Calculated properties

compound	symmetry	system	theory	remark	result
Re2RuPtSi2	Pmn21	-0.8% biaxial strain in the (010) plane	PBEsol	-	DOS within ~0.4 eV of EF 0.535 states/eV per atom
Sb₂TaOsO₈	I-4, #82	-	PBE	doubtful	DOS within ~0.4 eV of EF 0.232 states/eV per atom; largest single-site spin moment (m_max) 0.292 μB
Ti3C2Si	P63/mmc	-	WC	-	DOS within ~0.4 eV of EF 0.302 states/eV per atom
V₃NbO₈	Pmmm, #47	+3% shear deformation between [100] and [010]	PBEsol	-	DOS within ~0.4 eV of EF 0.546 states/eV per atom; spin polarization around the Fermi energy 79.22 %; largest single-site spin moment (m_max) 1.009 μB; strain energy 3.207 meV atom⁻¹; shearing stress 3.334 GPa
CsCd13	Fm-3c	-	revPBE+D3	doubtful	DOS within ~0.4 eV of EF 0.272 states/eV per atom
TaNb5As3P3	Cm	+3.6% shear strain between [010] and [001]	PBEsol	-	DOS within ~0.4 eV of EF 0.269 states/eV per atom; strain energy 12.70 meV atom⁻¹; shearing stress 6.917 GPa
Si₃CGe₂	Cm, #8	-1% (010) biaxial strain	GFN1-xTB (tight binding)	-	DOS within ~0.4 eV of EF 0.135 states/eV per atom; strain energy 2.358 meV atom⁻¹; direction-averaged in-plane stress σip (positive for tension) -2.050 GPa
Ni₂Pt₃Fe	P2/m, #10	-	PBEsol	-	DOS within ~0.4 eV of EF 1.223 states/eV per atom; spin polarization around the Fermi energy -31.15 %; largest single-site spin moment (m_max) 2.911 μB
Ag₆AsPO₈	P23, #195	P = 8 GPa	PBE	doubtful	DOS within ~0.4 eV of EF 0.075 states/eV per atom
SnSi₁₁	C222, #21	-	PBEsol	-	DOS within ~0.4 eV of EF 0.365 states/eV per atom
MoHfGe₂	Immm, #71	-	revPBE	-	DOS within ~0.4 eV of EF 0.532 states/eV per atom
A7 Sb	-	-	PBE	doubtful	DOS within ~0.4 eV of EF 0.174 states/eV per atom